DFT results

| Compound | Space group | Functional | Result |
|---|---|---|---|
| LuCoSi | P-62m | r2SCAN | shear modulus μ 75 GPa; Young's modulus 183 GPa |
| SrMnFe₄O₈ | P-31m | r²SCAN+U | ρ_calc 4.59 g/cm^3; energy above the convex hull of competing phases 51 meV/atom |
| Na₂CdSnS₄ | I-4 | r2SCAN | heat of formation -1.0 eV per atom |
| Ra₂BN₂H | Cmcm | r²SCANh | theoretical band gap Eg 2.7 eV |
| Cs2TiSn3O9 | P63/m | r²SCANh | V/N 18 Å³ per atom |
| TlCuOF | I2₁2₁2₁ | r²SCAN+rVV10 | magnetic moment 0.2 μB/atom |
| Pt4Se3Cl2 | C2/c | r²SCAN+rVV10, under hydrostatic pressure | B (hydrostatic compression) 47 GPa |
| NaBe(SO₄)(OH) | P2₁/c | r²SCAN+rVV10 | ρ_calc 2.42 g/cm^3; energy above the convex hull of competing phases 24 meV/atom; atomisation energy per atom 4.69 eV per atom |